Calculated properties

Q: What does harmonic transition-state theory on optB88-vdW//rev-vdW-DF2 give for the reaction Al(CH3CH(CH2)CH3)3* + ZrCpCl3* → Al(CH3CH(CH2)CH3)3Cl* + ZrCpCl2* on Al-terminated D023-ZrAl3(110) (remark: the same calculation in rev-vdW-DF2 missed its lab check on barriers; only an estimate, as no saddle converged; a reactant or product has no intact minimum)?
A: The log10 of the backward rate constant in s⁻¹ (300 °C, per site at unit coverages) is 5.9.